Simulation summary

Compound	Symmetry	Case	Functional	Remark	Result
hydroxylated wurtzite ZnO(0001), with 5.6 bridging OH per nm²	-	surface Zn atom (bonded to 4 O; 1.4 Å below the surface's top heavy atom; one of 6 alike)	r2SCAN on r2SCAN+rVV10 geometries	the slab has an unscreened polarization field	Bader charge of Zn (ground state) 1.27 e; Bader charge of Zn (with the core hole, counting its charge) 1.85 e
GaInO₄Zn	P2/m	W(In), Ga and Zn arranged in rows, +3 charge state, 6-fold oxygen-coordinated In site, bond lengths 2.15 to 2.21 Å	DFT-r2SCAN	-	Bader charge of Zn (one atom 3.6 Å from the defect's centre) 1.34 e